{"formula": "Zr₅Te₄", "sg": "I4/m", "case": "substitutional N impurity at the Te site, 1 out of 12", "xc": "DFT-r2SCAN", "a-axis length [Å]": 10.93, "unit-cell parameter c [Å]": 3.786, "average distance from the dopant site to its 6 nearest neighbors [Å]": 2.501, "change in average atomic volume [%]": -1.281}